r2SCAN gives TaNbMo₃ in R3m a resistivity ρ at 300 K of 6.2 μΩ cm.
PBEsol gives In₂GaP₂As in I-4m2 (+1.5% biaxial strain parallel to (001)) a lowest zone-centre optic mode frequency (negative when imaginary) of 57.04 cm^-1, a mean phonon thermal conductivity κph at a temperature of 300 K of 18.74 W m-1 K-1, a lattice thermal conductivity perpendicular to the c axis at 300 K of 21.28 W m-1 K-1 and a directionally averaged lattice thermal conductivity at 300 K without isotope scattering of 18.90 W m-1 K-1.
SevenNet-l3i5+D3(BJ) (machine-learned potential) gives CaY₂O₄ in Fd-3m a ΔHf of -3.43 eV atom⁻¹.
r2SCAN+D3(BJ)-ATM predicts that NaLa₂TaS₄O₂ in P1 has a one-third of the trace of the high-frequency dielectric tensor of 5.812 and a direction-averaged n(0) of 2.411.
PET-MAD-S 1.6 (machine-learned potential) gives Nb₂MoRu₉ in P-3m1 a ΔHf of -0.08 eV atom⁻¹.
HSE06 predicts that K₂TeO₄ in I4/mmm has a calculated E_gap of 3.09 eV.
PBEsol gives CsTlCu2BrCl3 in P1 a ΔHf of -0.94 eV atom⁻¹.
M05-2X gives Al₂S₂Se in I4₁md a calculated E_gap of 6.35 eV.